DFT results

rhombohedral W3Co3Al2 in R32 by N12 => electronic DOS in a window of about ±0.2 eV centered on the Fermi energy 0.886 states/eV per atom
Li2MnCl4 in I-42m by DFT-LDA (remark: doubtful) => CBM effective mass 3.98 m0
orthorhombic YCoGeSi in Cmcm by r2SCAN-L => electronic DOS in a window of about ±0.2 eV centered on the Fermi energy 0.465 states/eV per atom
Sc5Pt4Li in P4/mmm, -2.4% biaxial strain in the (001) plane by PET-OMAD-S (machine-learned potential) => volume per atom 17.5 A^3/atom
tetragonal Co2Si3 in P-4c2 by r2SCAN meta-GGA => lattice constant a 5.344 Å, cell length c 8.319 Å, ρ 5.652 g/cm3, average nearest-neighbor distance 2.223 Å
triclinic C10H12N2O8S2 in P-1, under an applied pressure of 1.5 GPa by rVV10 => lowest q = 0 optical phonon frequency ν_opt (minus sign if imaginary) 59.37 1/cm
tetragonal Ru2CoAl in P4/mmm by DFT-LDA => magnetic moment per atom 0.39 Bohr magnetons per atom
NaMgYI6 in P312 by DFT (PBEsol) => enthalpy of formation -1.44 eV per atom
tetragonal SmNi2Sb2 in I4/mmm by DFT (PBEsol) (remark: not the ground state) => volume per atom 19.7 A^3/atom
In4PSb3 in I-42m by r2SCAN meta-GGA => Debye temperature from elastic wave velocities 223.1 K
hexagonal Au2SnBi in P-6m2 by PET-OMat-S (machine-learned potential) => volume per atom 25.3 A^3/atom
trigonal Cd2Hg2STe3 in P3m1, -1% (0001) biaxial strain by r2SCAN+D4+SOC => volume per atom 31.9 A^3/atom
Hf4Pd2AgAu5 in I4mm, I4mm order with 10% unlike pairs by DFT (PBEsol) => enthalpy of formation -0.67 eV per atom
rhombohedral BaCa2Ag2Ga2 in R-3m by DFT (PBEsol) => electronic DOS in a window of about ±0.2 eV centered on the Fermi energy 0.826 states/eV per atom
rhombohedral Ca2AuO2I in R-3m by MACE-MPA-0 (machine-learned potential) => c44 16.63 GPa, isotropic Poisson ratio (VRH) 0.327, speed of sound (longitudinal, polycrystalline) 3.961 km/s, polycrystalline transverse sound velocity 2.007 km/s, Debye temperature from elastic wave velocities 238.8 K
Ba5Hg in C2/m by r2SCAN+D3(BJ) => enthalpy of formation -0.18 eV per atom
Pd4SiGe3 in Pmm2 by SevenNet-l3i5 (machine-learned potential) => enthalpy of formation 0.32 eV per atom
monoclinic Sr2Zr3O8 in C2/m by MACE-MPA-0 (machine-learned potential) (remark: without LO-TO splitting) => highest Γ-point phonon frequency 589 1/cm
monoclinic ZrMoSe4 in P2/m by HSE06 hybrid DFT (remark: doubtful: it includes the strain energy of another functional's geometry) => enthalpy of formation -0.89 eV per atom
LiNbO3-type zinc metatitanate in R3c by B1WC => computed VBM–CBM gap 4.42 eV; vs experiment: ZnTiO3 (R-3): band gap = 3.1 eV
NaCl-type gallium monotelluride by MACE-MPA-0 (machine-learned potential) => polycrystalline shear modulus in the Voigt-Reuss-Hill approximation 22.97 GPa, modulus of elasticity (Hill average) 59.63 GPa, c11 89.06 GPa, c12 29.25 GPa, c44 19.24 GPa, isotropic Poisson ratio (VRH) 0.298
monoclinic PdPt2Ni4 in C2/m by DFT (PBEsol) => enthalpy of formation -0.01 eV per atom
tetragonal Ag7Ni2 in I4/mmm, starting from the Immm structure by SOGGA11 => enthalpy of formation 0.05 eV per atom
hexagonal CoWSb2 in P63/mmc by DFT (PBEsol) => polycrystalline shear modulus in the Voigt-Reuss-Hill approximation 78.70 GPa, modulus of elasticity (Hill average) 202.8 GPa, c11 218.8 GPa, c12 108.6 GPa, c13 132.6 GPa, c33 268.2 GPa